We ran r²SCAN on ScRu3B (space group Pm-3m) and found that its G is 95 GPa and its Young's modulus (Y) is 249 GPa. When Ti4MnPb5O15 (space group #75) is calculated with r²SCAN, the G is 45 GPa and the Young's modulus (Y) is 112 GPa. When Li2ZnSeS (space group R3m) is calculated with r²SCAN, the G is 18.3 GPa and the Young's modulus (Y) is 47.7 GPa. We ran PBEsol on NiZnGa4 (space group P4/mmm) and found that its G is 31 GPa and its Young's modulus (Y) is 83 GPa. When ThNaS2 (space group #166) is calculated with r2SCAN+rVV10, the G is 29 GPa and the Young's modulus (Y) is 74 GPa. When thallium metaborate (space group #148) is calculated with r2SCAN+rVV10, the G is 8 GPa and the Young's modulus (Y) is 21 GPa. When Bi3Tl (space group #229) is calculated with r2SCAN+rVV10, the G is 16 GPa and the Young's modulus (Y) is 44 GPa. We ran r2SCAN+D4 on ordered PtTe0.75Se0.25 (space group #160) and found that its G is 28 GPa and its Young's modulus (Y) is 72 GPa.